Gd-substituted polar orthorhombic Hf0.5Zr0.5O2 with Gd on 12.5% of cation sites and 3.12% of the O sites vacant to compensate it (ε_biax = 0%, (001) film, one Hf14Zr14Gd4O62 SQS, monodomain, axes: 1 long, 3 along P (P = 0 in fluorite)) was studied in DFT-PBEsol (remark: not checked against measurements), where its piezoelectric constant e33 equals -0.76 C/m², its piezoelectric constant e31 equals -0.06 C/m², its piezoelectric constant e32 equals -1.05 C/m², its piezoelectric constant e15 equals 0.22 C/m² and its piezoelectric constant e24 equals 0.73 C/m².

polar orthorhombic (Pca21) HfO2 with Ti on 6.25% of the cation sites ((111) film at -2% biaxial strain, one quasi-random Hf30Ti2O64 cell, single domain, axis 1 the long one and 3 along the polarization as counted from fluorite) was studied in r²SCAN+rVV10 (remark: not checked against measurements), where its piezoelectric constant e33 equals -1.75 C/m², its piezoelectric constant e31 equals -1.40 C/m², its piezoelectric constant e32 equals -1.66 C/m², its piezoelectric constant e15 equals -0.20 C/m² and its piezoelectric constant e24 equals 0.75 C/m².

Within DFT (LDA), wurtzite AlN with Gd on 16.7% of the cation sites ((0001) film at -2% biaxial strain, one quasi-random Al40Gd8N48 cell, single domain) (remark: not checked against measurements) is found to have a piezoelectric constant e33 of 1.32 C/m², a piezoelectric constant e31 of -0.79 C/m², a piezoelectric constant e15 of -0.61 C/m² and a piezoelectric constant e31,f of a clamped film of -1.30 C/m².

Mg-substituted polar orthorhombic HfO2 with Mg on 6.25% of cation sites and 3.12% of the O sites vacant to compensate it (zero stress, single Hf30Mg2O62 SQS, single domain, axis 1 ∥ long axis, axis 3 ∥ P (fluorite reference)) was studied in DFT-HSE06 (remark: not checked against measurements), where its piezoelectric constant e33 equals -0.78 C/m², its piezoelectric constant e31 equals -1.12 C/m², its piezoelectric constant e32 equals -1.03 C/m², its piezoelectric constant e15 equals -0.10 C/m² and its piezoelectric constant e24 equals 0.53 C/m².

Within DFT-r2SCAN, polar orthorhombic (Pca21) Hf0.5Zr0.5O2 with Al on 6.25% of the cation sites, Ga on 6.25% of the cation sites and compensating vacancies on 3.12% of the O sites (stress-free, one quasi-random Hf14Zr14Al2Ga2O62 cell, single domain, axis 1 the long one and 3 along the polarization as counted from fluorite) (remark: not checked against measurements; the polar phase is strongly distorted) is found to have a piezoelectric constant e33 of -1.35 C/m², a piezoelectric constant e31 of -1.58 C/m², a piezoelectric constant e32 of -1.39 C/m², a piezoelectric constant e15 of -0.21 C/m² and a piezoelectric constant e24 of 0.64 C/m².

Within DFT-r2SCAN, wurtzite-type GaN with gadolinium substituted on 33.3% of the cation sites (stress-free, Ga32Gd16N48 SQS supercell, one configuration, monodomain) (remark: not checked against measurements) is found to have a piezoelectric constant e33 of 1.51 C/m², a piezoelectric constant e31 of -0.64 C/m², a piezoelectric constant e15 of -0.35 C/m² and a piezoelectric constant e31,f of a clamped film of -1.41 C/m².

Within DFT (LDA), wurtzite GaN with Y on 16.7% of the cation sites ((0001) film at +2% biaxial strain, one quasi-random Ga40Y8N48 cell, single domain) (remark: not checked against measurements) is found to have a piezoelectric constant e33 of 1.84 C/m², a piezoelectric constant e31 of -0.48 C/m², a piezoelectric constant e15 of -0.24 C/m² and a piezoelectric constant e31,f of a clamped film of -1.25 C/m².

Fe-substituted polar orthorhombic ZrO2 with Fe on 6.25% of cation sites and 1.56% of the O sites vacant to compensate it (zero stress, single Zr30Fe2O63 SQS, single domain, axis 1 ∥ long axis, axis 3 ∥ P (fluorite reference)) was studied in r²SCAN+rVV10 (remark: not checked against measurements), where its piezoelectric constant e33 equals -1.31 C/m², its piezoelectric constant e31 equals -1.40 C/m², its piezoelectric constant e32 equals -1.84 C/m², its piezoelectric constant e15 equals -0.18 C/m² and its piezoelectric constant e24 equals 0.83 C/m².